La2Ru2Ge [C2/c]; r2SCAN; principal EFG component V_zz at the La site -13.7 ×10²¹ V/m²; asymmetry parameter of the electric field gradient at La 0.80; La quadrupolar coupling constant C_Q (absolute value) 68.4 MHz; highest-frequency La NQR line 13.7 MHz; principal EFG component V_zz at the Ru site -8.80 ×10²¹ V/m²; asymmetry parameter of the electric field gradient at Ru 0.91
ScHf4Rh5 [P4/mmm, no. 123]; r2SCAN; hyperbolic spectral bandwidth Δ(ħω) 0.00 eV; mean interband ε″ (800–2500 nm) 16
Sn8Sb4Te3 [C2/m, no. 12]; r2SCAN+rVV10; 5p orbital population per Sb atom (occupied states) 3.4; Sb 5p-band center vs. E_F (occupied states) -3.03 eV; 5s orbital population per Te atom (occupied states) 1.8; Te 5s-band center vs. E_F (occupied states) -11.72 eV; 5p orbital population per Te atom (occupied states) 4.2; Te 5p-band center vs. E_F (occupied states) -3.35 eV
WRh [Pmma, no. 51]; r2SCAN; elastic stiffness constant C11 579 GPa; elastic stiffness constant C12 181 GPa; elastic stiffness constant C13 213 GPa; elastic stiffness constant C22 597 GPa; elastic stiffness constant C23 166 GPa; elastic stiffness constant C33 530 GPa